Simulation summary

Ca3CdTe4 (P-43m) was studied in r²SCAN, where its maximum thickness-shear mode (TSM) coupling k² equals 6.8 %, its maximum effective transverse piezoelectric coefficient e31,f equals 0.24 C m⁻² and its maximum energy harvesting figure of merit e31,f²/ε equals 0.9 GPa.